Calculated properties

GGA-PBEsol gives monoclinic Sc4SbTe4 (space group C2/m) (under uniaxial strain of -2% in the [001] direction) a lowest zone-center optical phonon frequency (negative if imaginary) of 61.96 cm^-1.

r2SCAN meta-GGA gives KNaMg2Ge4O10F2 (space group C2/m) (on the lattice of KNaMg2Si4O10F2) a lowest zone-center optical phonon frequency (negative if imaginary) of 72.39 cm^-1.

PET-OMAD-S (machine-learned potential) predicts that MgNb2Ni3 (space group P4/mmm) (-1.6% biaxial strain in the (001) plane) has a lowest zone-center optical phonon frequency (negative if imaginary) of 90.85 cm^-1.

GGA-PBEsol predicts that Mn2GaC MAX phase (space group P63/mmc) has a lowest zone-center optical phonon frequency (negative if imaginary) of 94.04 cm^-1.